First-principles data

Crystal & Space group & Case & Method & Remark & Core-level Sc 2p binding-energy shift (relative to Sc on Zr's site at charge -1) [eV] & Initial-state part of the Sc 2p shift (relative to Sc on Zr's site at charge -1) [eV] & Final-state (screening) part of the Sc 2p shift (relative to Sc on Zr's site at charge -1) [eV] \\
\hline
monoclinic ZrO$_{2}$ & No. 14 & complex formed by Sc substituting for Zr and Si substituting for Zr, charge -1, atom: Sc with 7 O at 2.06 to 2.33 Å, part of the defect & r2SCAN ΔSCF & such values missed their lab check, which had only other elements & -0.01 & -0.03 & 0.02 \\